Computed values

[Ge(C4H4O6)(H2O)] in water, distorted trigonal pyramidal, singlet, ligand bound by 1 alcohol O and 1 carboxyl O, protonated at alcohol O and carboxyl O; ligand, in any protonation state: L-tartrate by ωB97M-V/SMD//B3LYP-D4 with no outer waters -> intrinsic atomic orbital charge on Ge 0.94 e, intrinsic atomic orbital charge on the L-tartrate ligand -1.10 e, intrinsic atomic orbital charge on the water ligand 0.16 e, intrinsic atomic orbital charge on the most positive H 0.437 e